Computed values

Compound & System & Functional & Remark & ¹⁷O C_Q [MHz] \\
\hline
InGaZnO$_4$ in a low-density amorphous state at 5.24 g/cm³ & O atom (bonded to 3 In and 1 Zn; 3.11 Å from the defect) at an O vacancy holding two H (charge 0; as two H on metals; the missing O was bonded to 2 Ga and 1 Zn; nearest metals Ga at 1.9 Å, Zn at 2.1 Å, Ga at 2.2 Å, In at 3.4 Å and Ga at 3.7 Å) & LAK on r²SCAN geometries & such values missed their lab check; a learned potential made the glass & 3.41 \\